DFT results

Q: What does DFT-PBEsol give for Gd2Mn2O7 [C2/m, No. 12] (uniaxial strain ε = -3.6% along [100])?
A: The magnetic moment is 1.82 μ_B/atom.

Q: What does r2SCAN+D3(BJ) give for C16H20S2 [P-1, No. 2] (under 4 GPa)?
A: The theoretical direct band gap is 2.442 eV.

Q: What does DFT-HSE06 give for Cu2ZnGeTe4 [I-4] (at 1.5 GPa)?
A: The theoretical energy gap is 0.58 eV.

Q: What does rev-vdW-DF2 give for ScHSSe [Cmc21, No. 36]?
A: The conduction-band effective mass is 0.91 m₀.

Task: estimate the DFT-HSE06 result for Mg6SnO8 [Fm-3m, No. 225] ((001) in-plane biaxial strain of +1.5%).
Answer: mass per unit volume 4.126 g/cc, mean nearest-neighbour (NN) spacing 2.077 angstrom, minimum distance from Mg to its nearest neighbors 2.108 angstrom, longest Mg bond length in the first coordination shell 2.167 angstrom and strain perpendicular to the (001) plane -1.130 %

Task: estimate the rMS-RPBEl result for HfRh2P2 [P-3m1, No. 164].
Answer: electronic density of states near the Fermi level (within about 0.2 eV) 0.457 states/eV per atom

Task: estimate the SevenNet-l3i5 (machine-learned potential) result for FePt8 [I4/mmm, No. 139] (remark: without LO-TO splitting).
Answer: top zone-centre optical mode 167 1/cm

Task: estimate the DD-r2SCANH result for C20H28Br2O4 [P21/c, No. 14].
Answer: theoretical direct band gap 6.722 eV